Computed values

r²SCAN+rVV10 predicts that Y3Te2Se2 (C2/m) has a width of hyperbolic range of 0.07 eV and a mean interband ε2 from 800 to 2500 nm of 2.8.
r²SCAN+rVV10 predicts that K3Pr2TbSe6 (C2/m) has an energy of formation of -2.03 eV per atom.
r2SCAN predicts that orthorhombic Y3Ni2Sn3 (No. 63) has a states at the Fermi level per eV per atom of its element (Y 4d) of 0.49, a states at the Fermi level per eV per atom of its element (Ni 3d) of 0.34, a states at the Fermi level per eV per atom of its element (Sn 5s) of 0.016 and a states at the Fermi level per eV per atom of its element (Sn 5p) of 0.20.
r2SCAN gives tetragonal DyCo4B4 (No. 137) a shear modulus of 118 GPa, a Young's modulus of 304 GPa, a Poisson ratio of 0.29, a density of 8.51 g/cm³, a hydrostatic bulk modulus of 237 GPa and a universal anisotropy index of 0.63.
r2SCAN predicts that La3AlVS7 (P63) has a shear modulus of 30.0 GPa, a Young's modulus of 77.1 GPa, a Poisson ratio of 0.28, a density of 4.33 g/cm³, a hydrostatic bulk modulus of 58.2 GPa and a universal anisotropy index of 1.1.
r2SCAN predicts that rhombohedral Mg12RuZn6 (No. 148) has a shear modulus of 26.2 GPa, a Young's modulus of 67.6 GPa, a Poisson ratio of 0.29, a density of 3.67 g/cm³, a hydrostatic bulk modulus of 53.0 GPa and a universal anisotropy index of 1.3.
r2SCAN gives tetragonal Sr2Au4InGa3 (No. 115) a nearest neighbours (Au–Ga) of 2.56 Å, a nearest neighbours (Au–In) of 2.75 Å and a nearest neighbours (Sr–Au) of 3.43 Å.
r²SCAN + spin-orbit coupling predicts that tetragonal MnAg3Au4 (No. 139) has a magnetic anisotropy constant of -0.30 MJ/m³, a magnetic anisotropy energy of -0.26 meV per magnetic atom and a spin magnetisation of 0.38 T.
r2SCAN predicts that orthorhombic FeCo6Ni (No. 38) has a mean Bader charge (Fe) of 0.32 e, a mean Bader charge (Co) of -0.01 e and a mean Bader charge (Ni) of -0.25 e.
r²SCAN+U predicts that monoclinic Pb2V5O12 (No. 13) has a Neel temperature of 18 K, a mean field temperature of 48 K, a Curie Weiss temperature of 6.4 K, a magnon bandwidth of 43 meV, a fastest magnon speed of 6.1 km/s and a slowest magnon speed of 0.88 km/s.
r²SCAN shifted to the HSE06 gap + spin-orbit coupling predicts that triclinic CsBi2Br7 (No. 2) has a refractive index at long wavelengths of 2.22, an electronic permittivity of 4.91, a refractive index at 589 nm of 2.41, a birefringence at long wavelengths of 0.035, a birefringence at 589 nm of 0.044 and a Abbe number of 6.2.
r²SCAN shifted to the HSE06 gap gives orthorhombic Pb3Y2Sn3S12 (No. 26) a calculated onset above band gap of 0.53 eV, an onset of direct absorption at 10 per μm of 2.74 eV, a direct absorption at 589 nm of 2.6 per μm and an efficiency of an ideal solar cell 0.5 μm thick by direct absorption of 18.9 %.
r2SCAN predicts that orthorhombic LaMoN3 (No. 40) has a volume of 16.3 Å³ per atom.
r²SCAN+U predicts that orthorhombic ZnVO3 (No. 62) has a mean spins with what they induce (V) of 1 μB.
r2SCAN predicts that Y6Zn5Si (Cmmm) has a permittivity at 633 nm (ε1) of 1.4 and a permittivity at 633 nm (ε2) of 22.
r²SCAN+U gives orthorhombic Na2MnTiF8 (No. 65) a site moments (Mn) of 4.03 μB.
r2SCAN gives monoclinic ScGa2AlO6 (No. 15) an elastic constant (C46) of 17.8 GPa.
r²SCAN+rVV10 gives monoclinic Rb6H2ICl3 (No. 12) a quadrupole coupling size (I) of 58.2 MHz and a highest NQR line (I) of 17.2 MHz.
r2SCAN predicts that Rh2ZrAl (P4/mmm) has a mean interband ε2 from 800 to 2500 nm of 24.
r2SCAN predicts that CoNiZnGa (F-43m) has a net moment of 0.00 μB per atom.
r2SCAN gives Pu3SnH (Pm-3m) an energy of formation of -0.63 eV per atom.
r2SCAN gives orthorhombic Rh (No. 63) an absorption of a small sphere in water (400 to 700 nm) of 6.1 μm²/μm³ and an absorption of a small sphere in water (700 to 1350 nm) of 1.7 μm²/μm³.
r²SCAN + spin-orbit coupling predicts that monoclinic RbSrGeCl5 (No. 15) has a valence spin splitting of 0.00 meV, a valence spin splitting coefficient α of 0.00 eV Å, a conduction spin splitting of 0.00 meV and a conduction spin splitting coefficient α of 0.00 eV Å.
r2SCAN predicts that monoclinic KCoMoS3 (No. 11) has a volume of 20.7 Å³ per atom.